Calculated properties

At the optB88-vdW//rev-vdW-DF2 level, decomposition of surface-bound CH to atomic C and H on the aluminum-terminated (10-11) facet of Ni2Al3 (remark: not checked against measurements) shows a reaction energy (each species adsorbed separately) of 0.50 eV.
At the r²SCAN+rVV10 level, the ligand transfer O* + POCl3 → O-POCl2* + Cl*, which hands Cl to a top Mg atom (originally bonded to 5 O) on bare MgO(100) surface (1.41 nm² cell) (remark: not checked against measurements) shows a reaction energy (from the separated reactants to the product) of -1.74 eV.
At the r²SCAN+rVV10//rev-vdW-DF2 level, CHCO* dissociation into CH* and CO* on the Al/Ru-terminated RuAl(110) surface (remark: not checked against measurements; the slab's lower magnetic state isn't used) shows a reaction energy (each species adsorbed separately) of -1.31 eV.
According to r²SCAN+rVV10, the reaction Ti-O + H2S → Ti-SH + H-O of one molecule with one Ti-O bond in amorphous TiO2 (mean over 3 typical bonds) (remark: this method missed its lab check on reaction energies; a learned potential made the glass; the search is unsure in glasses with a metal; many such bonds gave no path; at some sites the attacked bond doesn't fully break; at some sites it includes a lasting rearrangement of the glass) has a reaction energy (from the free gas and the empty glass, negative if favourable) of 2.01 eV.
According to rev-vdW-DF2, the reaction SiN(CH3)2* → N(CH3)2* + Si* on Ru/Si-terminated CsCl-type RuSi(110) precovered with 6.2 C per nm² (0.97 nm² cell) (remark: not checked against measurements; the surface itself rearranges; the layer rearranges into a higher form than its reference, and a lower one may exist; an adsorbed state may be short-lived; may include a further rebuilding of the surface) has a reaction energy (each species adsorbed separately) of -0.69 eV.
According to rev-vdW-DF2, the reaction Hf(N(CH3)2)3(Cp)* → Hf(cyclo[CCHCHCHCH])(N(CH3)2)3* + H* on Hf/N-terminated HfN(100) (remark: this method puts whole depositions too far uphill; an adsorbate's ring lies on the surface, and has nearly left its metal) has a reaction energy (each species adsorbed separately) of -1.26 eV.
According to r²SCAN+rVV10//rev-vdW-DF2, the reaction Ta((CH3)3CN)(N(CH3)2)3(NH2)* → Ta((CH3)3CN)(N(CH3)2)2(NH2)* + N(CH3)2* on N-terminated ε-TaN(10-11) (remark: this method puts whole depositions too far uphill) has a reaction energy (each species adsorbed separately) of -2.04 eV.
At the optB88-vdW//rev-vdW-DF2 level, C2H2* dissociation to CHC* + H* at the (100) surface of iridium (remark: not checked against measurements) shows a reaction energy (each species adsorbed separately) of 0.27 eV.
At the r²SCAN+rVV10//rev-vdW-DF2 level, H loss from SiH3Cl* to form SiH2Cl* and H* on the Si-terminated (111) facet of C54-type TiSi2 already bearing 5.9 I adatoms per nm² (1.36 nm² cell) (remark: not checked against measurements; the surface itself rearranges; the layer has a lower arrangement that the search missed) shows a reaction energy (each species adsorbed separately) of 0.09 eV.
According to RPBE//rev-vdW-DF2, H2O* → OH* + H* on η2-CuAl(001) (Al/Cu-terminated, axis convention b < c < a) (remark: not checked against measurements) has a reaction energy (each species adsorbed separately) of -0.77 eV.
According to RPBE//rev-vdW-DF2, SiH3Cl* → SiH2Cl* + H* on Ni/Si-terminated NiSi(111) with 1.9 Cp/nm² preadsorbed (1.54 nm² cell) (remark: not checked against measurements; an adsorbed state may be short-lived) has a reaction energy (each species adsorbed separately) of -1.38 eV.
At the r²SCAN+rVV10//rev-vdW-DF2 level, scission of COOH* into CO* and OH* on Al-terminated ZrAl3 (110) in the D0₂₃ (ZrAl3-type) structure (remark: not checked against measurements) shows a reaction energy (each species adsorbed separately) of -0.79 eV.